Simulation summary

Formula	Method	Remark	Result
SrO(100)/Cu2ZnGeS4(001) stack	r2SCAN+rVV10	-	ideal work of separation 0.960 J/m^2; minimum atom–atom distance between film and substrate 1.94 angstrom; potential step due to the interface dipole -1.84 eV
cubic Ar(100)/orthorhombic MgTe<sub>2</sub>O<sub>5</sub>(001) interface, lattice match 2	r2SCAN+rVV10	-	ideal work of separation 0.109 J/m^2; minimum atom–atom distance between film and substrate 3.62 angstrom; potential step due to the interface dipole -0.0740 eV
cubic HfN(100)/cubic K<sub>2</sub>O(111) interface	r2SCAN+rVV10	this method failed a lab check: work of separation	ideal work of separation 0.329 J/m^2
A15 Nb<sub>3</sub>Au(100)/cubic CsHgF<sub>3</sub>(100) interface	r2SCAN+rVV10	this method failed a lab check: work of separation	ideal work of separation 3.86 J/m^2
cubic La<sub>2</sub>Hf<sub>2</sub>O<sub>7</sub>(110)/monoclinic LaTaO<sub>4</sub>(100) interface, lattice match 2	r2SCAN+rVV10	-	ideal work of separation 1.31 J/m^2; minimum atom–atom distance between film and substrate 2.10 angstrom; potential step due to the interface dipole -0.402 eV
rhombohedral ZnTiO<sub>3</sub>(0001)/hexagonal BaAgP(0001) interface	r2SCAN+rVV10	-	ideal work of separation 1.02 J/m^2; minimum atom–atom distance between film and substrate 2.36 angstrom; potential step due to the interface dipole 1.68 eV
Fm-3m HfO2(110) on Pm-3m BaSnO3(110)	r2SCAN+rVV10	-	ideal work of separation 2.21 J/m^2; minimum atom–atom distance between film and substrate 2.03 angstrom; potential step due to the interface dipole -0.234 eV
monoclinic Ba<sub>2</sub>ZnO<sub>3</sub>(001)/cubic BaO(100) interface	r2SCAN+rVV10	-	ideal work of separation 0.583 J/m^2; minimum atom–atom distance between film and substrate 2.58 angstrom; potential step due to the interface dipole 0.489 eV
P63/mmc Ti2AlN(0001) on I41md TaP(101)	r2SCAN+rVV10	-	ideal work of separation 4.72 J/m^2; minimum atom–atom distance between film and substrate 2.20 angstrom; contact potential V<sub>c</sub> -0.717 eV
C2/m Al2O3(100) on R-3m Cs2O(10-14)	r2SCAN+rVV10	-	ideal work of separation 0.797 J/m^2; minimum atom–atom distance between film and substrate 1.77 angstrom; potential step due to the interface dipole 2.35 eV
zircon-type HfSiO<sub>4</sub>(101)/cubic ZnSe<sub>2</sub>(110) interface	r2SCAN+rVV10	-	ideal work of separation 0.573 J/m^2; minimum atom–atom distance between film and substrate 2.83 angstrom; potential step due to the interface dipole 0.801 eV
P6/mmm MgB2(0001) on P6/mmm LaZn5(0001)	r2SCAN+rVV10	-	ideal work of separation 4.00 J/m^2; minimum atom–atom distance between film and substrate 2.37 angstrom; contact potential V<sub>c</sub> 2.18 eV
monoclinic Nb<sub>2</sub>O<sub>5</sub>(100)/hexagonal perovskite Ba<sub>5</sub>Nb<sub>4</sub>O<sub>15</sub>(0001) interface	r2SCAN+rVV10	-	ideal work of separation 0.768 J/m^2; minimum atom–atom distance between film and substrate 2.05 angstrom; potential step due to the interface dipole 2.15 eV
rutile RuO<sub>2</sub>(110)/tetragonal Ag<sub>2</sub>BaGeS<sub>4</sub>(001) interface	r2SCAN+rVV10	this method failed a lab check: work of separation	ideal work of separation 1.07 J/m^2
R-3m RbNdS2(0001) on R-3c Al2O3(0001)	r2SCAN+rVV10	-	ideal work of separation 0.483 J/m^2; minimum atom–atom distance between film and substrate 2.48 angstrom; potential step due to the interface dipole -2.66 eV
hexagonal Mg(0001)/antifluorite K<sub>2</sub>Te(110) interface, lattice match 3	r2SCAN+rVV10	this method failed a lab check: work of separation	ideal work of separation 0.410 J/m^2
I-42d CdGeAs2(110) on Fm-3m Rb2SnCl6(110)	r2SCAN+rVV10	-	ideal work of separation 0.123 J/m^2; minimum atom–atom distance between film and substrate 3.24 angstrom; potential step due to the interface dipole 0.126 eV
P-3m1 CaCd2Sb2(10-11) on F-43m AlSb(110)	r2SCAN+rVV10	-	ideal work of separation 0.425 J/m^2; minimum atom–atom distance between film and substrate 2.58 angstrom; potential step due to the interface dipole -0.852 eV
orthorhombic Hf<sub>3</sub>AlN(001)/tetragonal InGaP<sub>2</sub>(112) [zincblende (110)] interface	r2SCAN+rVV10	this method failed a lab check: work of separation	ideal work of separation 2.20 J/m^2
orthorhombic Ag<sub>2</sub>SiO<sub>3</sub>(001)/cubic CaTe(100) interface	r2SCAN+rVV10	-	ideal work of separation 1.41 J/m^2; minimum atom–atom distance between film and substrate 2.10 angstrom; potential step due to the interface dipole 0.280 eV
orthorhombic YGe<sub>3</sub>(010)/cubic TaC(100) interface	r2SCAN+rVV10	-	ideal work of separation 1.73 J/m^2; minimum atom–atom distance between film and substrate 2.56 angstrom; contact potential V<sub>c</sub> -0.877 eV
hexagonal MgTe(11-20)/tetragonal Ba<sub>2</sub>HfS<sub>4</sub>(001) interface	r2SCAN+rVV10	-	ideal work of separation 0.415 J/m^2; minimum atom–atom distance between film and substrate 2.47 angstrom; potential step due to the interface dipole 1.66 eV
cubic SrTiO<sub>3</sub>(100)/orthorhombic Cs<sub>2</sub>S<sub>3</sub>(010) interface	r2SCAN+rVV10	-	ideal work of separation 0.683 J/m^2; minimum atom–atom distance between film and substrate 2.68 angstrom; potential step due to the interface dipole 2.22 eV
P63/mmc WS2(0001) on R-3c Cr2O3(0001)	r2SCAN+rVV10	-	ideal work of separation 0.519 J/m^2; minimum atom–atom distance between film and substrate 2.62 angstrom; potential step due to the interface dipole 0.116 eV
WC-type ZrTe(10-10)/AlB2-type YbSi<sub>2</sub>(10-11) interface	r2SCAN+rVV10	-	ideal work of separation 0.646 J/m^2; minimum atom–atom distance between film and substrate 2.78 angstrom
I41/amd Sn(101) on I4/mmm In(101)	r2SCAN+rVV10	-	ideal work of separation 1.06 J/m^2; minimum atom–atom distance between film and substrate 2.94 angstrom; contact potential V<sub>c</sub> 0.432 eV
orthorhombic PtSi(101)/rutile RuO<sub>2</sub>(110) interface	r2SCAN+rVV10	-	ideal work of separation 1.98 J/m^2; minimum atom–atom distance between film and substrate 1.65 angstrom; contact potential V<sub>c</sub> -0.333 eV
P2/c Lu2WO6(001) on R-3 MgTiO3(10-14)	r2SCAN+rVV10	-	ideal work of separation 2.16 J/m^2; minimum atom–atom distance between film and substrate 1.89 angstrom; potential step due to the interface dipole -0.350 eV
fcc Rh(111)/cubic SrPd<sub>2</sub>(111) interface	r2SCAN+rVV10	-	ideal work of separation 2.68 J/m^2; minimum atom–atom distance between film and substrate 2.69 angstrom; contact potential V<sub>c</sub> 2.24 eV
δ-NbN(100)/tetragonal CuAl<sub>2</sub>(101) interface	r2SCAN+rVV10	-	ideal work of separation 1.70 J/m^2; minimum atom–atom distance between film and substrate 1.92 angstrom; contact potential V<sub>c</sub> -1.46 eV
zinc-blende BeTe(110)/cubic MgS(100) interface	r2SCAN+rVV10	-	ideal work of separation 0.211 J/m^2; minimum atom–atom distance between film and substrate 2.17 angstrom; potential step due to the interface dipole 0.764 eV
trigonal Sm<sub>2</sub>O<sub>2</sub>S(0001)/tetragonal CuGaSe<sub>2</sub>(101) interface	r2SCAN+rVV10	-	ideal work of separation 0.516 J/m^2; minimum atom–atom distance between film and substrate 1.92 angstrom; potential step due to the interface dipole -0.816 eV